crystal & space group & case & functional & remark & result & expt. \\
\hline
AlSi$_4$C$_4$N & No. 31 & - & DFT-r2SCAN & - & volumetric mass density 3.23 g cm⁻³; cohesive energy per atom 6.29 eV per atom & - \\
SiP$_4$SeCl$_2$ & No. 14 & - & r2SCAN+rVV10 & - & magnetic moment per atom 0.0 Bohr magnetons per atom & - \\
CuBe$_3$AlO$_5$ & No. 186 & - & r2SCAN, Reuss's bound at 300 K & - & r2SCAN Reuss-averaged bulk modulus at room temperature 199.0 GPa & - \\
CsGe & No. 218 & - & DFT-r2SCAN & - & formation energy from the elements -0.3 eV per atom & - \\
(110) MnFe$_2$CoAl$_4$ surface & No. 123 & - & DFT-r2SCAN & - & E$_{vac}$ − E$_F$ 4.7 eV & - \\
MnPtGe & No. 62 & - & DFT-r2SCAN & - & formation energy from the elements -0.5 eV per atom & - \\
(120) ordered NaGa$_{0.5}$Al$_{0.5}$Sn$_2$ surface & No. 4 & - & DFT-r2SCAN & may be polar & surface energy per unit area 0.6 J/m2 & - \\
fluorite-type PtSn$_2$ & No. 225 & - & DFT-r2SCAN & - & volumetric mass density 10.54 g cm⁻³; formation energy ΔE$_{cp}$ relative to the most competing phases -13 meV per atom; electronic density of states at the Fermi level N(E$_F$) 0.30 per eV per atom & - \\
(310) VRu$_3$C surface & No. 221 & - & DFT-r2SCAN & - & surface energy per unit area 2.0 J/m2 & - \\
La$_3$TiN$_4$F & No. 140 & - & TASK & - & calculated E$_g$,dir^TASK − E$_g$,fund^TASK 0.00 eV & - \\
BiScCl$_6$ & No. 146 & - & r2SCAN with the gap of HSE06, with independent particles & - & extinction coefficient κ of the film at a wavelength of 193 nm 1.17; film n at 193 nm 2.18 & - \\
theta-Al$_2$O$_3$ & - & temperature: 300, grain: 20 & DFT-HSE06 & - & HSE06 BTE lattice thermal conductivity κ$_L$ in the best-conducting direction at room temperature 47.87 W/(m K); average isotopically pure lattice thermal conductivity at room temperature (BTE, HSE06) 36.69 W/(m K); 4-phonon scattering normalised by total scattering for heat-transporting modes at room temperature (phonon Boltzmann equation, HSE06 hybrid DFT) 3.2 %; phonon mean free path at 50% cumulative lattice thermal conductivity at room temperature (BTE, HSE06) 49.9 nm; κ$_{ph}$(300 K) along a from HSE06 Boltzmann transport calculations 27.36 W/(m K); b-axis lattice thermal conductivity at room temperature (HSE06, phonon BTE) 47.87 W/(m K) & Al2O3 (corundum, R-3c): thermal conductivity = 0.3 W/(cm K), or 30 W/(m K) (in the basal plane, 298 K) \\
Nb$_3$AlC$_2$ & No. 194 & - & DFT-r2SCAN & - & formation energy from the elements -0.6 eV per atom & - \\
ordered Au$_2$Ga$_{0.4}$Al$_{6.6}$N$_7$ & No. 156 & - & DFT-r2SCAN & - & mean atomic volume 11 A^3/atom & - \\
Mg2BeTe3 & Imm2 & temperature: 300 & Boltzmann equation in PET-MAD, on a structure that the potential relaxed and DFT didn't & - & average phonon thermal conductivity at room temperature from Boltzmann transport with an ML potential 14.71 W/(m K); BTE-calculated κ$_{latt}$ in the direction of easiest heat flow at room temperature (ML interatomic potential) 15.83 W/(m K); phonon thermal conductivity κ$_{ph}$ in the direction where it is lowest, from the Boltzmann equation with an ML potential at room temperature 14.08 W/(m K); ratio of maximum to minimum directional lattice thermal conductivity at room temperature from the Boltzmann transport equation with a machine learning interatomic potential 1.12; direction-averaged LTC in the isotopically pure limit at room temperature (MLP-based phonon BTE) 16.02 W/(m K); average phonon linewidth as a percentage of frequency at room temperature from a BTE calculation with a machine learning potential (MLP) 0.67 % & - \\
(111) Sr$_2$Al$_3$ surface & No. 43 & different surface termination & DFT-r2SCAN & - & surface energy per unit area 0.7 J/m2 & - \\